{"formula": "spinel Al2HgS4", "xc": "DFT (r2SCAN)", "shear modulus μ [GPa]": 35, "Young modulus [GPa]": 93}
{"formula": "NbV2C", "sg": "Cmcm", "xc": "DFT (r2SCAN)", "shear modulus μ [GPa]": 153, "Young modulus [GPa]": 383}
{"formula": "WV7Ti4O28", "sg": "R3", "xc": "DFT (r2SCAN)", "shear modulus μ [GPa]": 37, "Young modulus [GPa]": 93}
{"formula": "Y2Co2Al", "sg": "Immm", "xc": "DFT (PBEsol)", "shear modulus μ [GPa]": 35, "Young modulus [GPa]": 93}
{"formula": "InTiHfC", "sg": "P-3m1", "xc": "DFT (r2SCAN)", "shear modulus μ [GPa]": 102, "Young modulus [GPa]": 245}
{"formula": "Fe5Na3O9", "sg": "C2/c", "xc": "r2SCAN+U", "shear modulus μ [GPa]": 38, "Young modulus [GPa]": 101}
{"formula": "BaB6", "sg": "Pm-3m", "lab value": "Young's modulus 385.4 GPa (293 K)", "xc": "DFT (r2SCAN)", "shear modulus μ [GPa]": 139, "Young modulus [GPa]": 319}
{"formula": "Dy2O3", "sg": "P-3m1", "lab value": "Dy2O3 (Ia-3): shear modulus 65 GPa (ceramic, 298 K, extrapolated to zero porosity), Young's modulus 160 GPa (ceramic)", "xc": "DFT (r2SCAN)", "shear modulus μ [GPa]": 55, "Young modulus [GPa]": 147}
{"formula": "GaLiGe2Se6", "sg": "Cc", "xc": "DFT (r2SCAN)", "shear modulus μ [GPa]": 13, "Young modulus [GPa]": 34}
{"formula": "Hf15WO32", "sg": "P1", "xc": "DFT (r2SCAN)", "shear modulus μ [GPa]": 104, "Young modulus [GPa]": 268}
{"formula": "Ga4In2O9", "sg": "C2/m", "xc": "DFT (PBEsol)", "shear modulus μ [GPa]": 61, "Young modulus [GPa]": 161}
{"formula": "YAuO2", "sg": "R-3m", "xc": "DFT (r2SCAN)", "shear modulus μ [GPa]": 28, "Young modulus [GPa]": 79}
{"formula": "Ir2NiBa", "sg": "R3m", "xc": "DFT (r2SCAN)", "shear modulus μ [GPa]": 37, "Young modulus [GPa]": 98}
{"formula": "Pd5Te6", "sg": "C2/m", "xc": "DFT (r2SCAN)", "shear modulus μ [GPa]": 18, "Young modulus [GPa]": 50}
{"formula": "Ga2Re", "sg": "P6222", "case": "no spin", "xc": "DFT (r2SCAN)", "shear modulus μ [GPa]": 106, "Young modulus [GPa]": 269}
{"formula": "Pd5Al6", "sg": "Immm", "xc": "DFT (r2SCAN)", "shear modulus μ [GPa]": 62, "Young modulus [GPa]": 163}